{"compound": "anatase TiO₂", "space_group": "I4₁/amd, No. 141", "system": "vacancy–Mg defect pair (VO–MgTi), charge 0", "method": "r2SCAN", "remark": "such values missed their lab check, which had only other elements", "initial-state Ti 2p core-level shift (CLS) in binding energy vs. pristine bulk, mean over 2 atoms 2.6 Å from the defect centre [eV]": -0.57, "initial-state Ti 2p core-level shift (CLS) in binding energy vs. pristine bulk, mean over 2 atoms 3.8 Å from the defect centre [eV]": -0.23}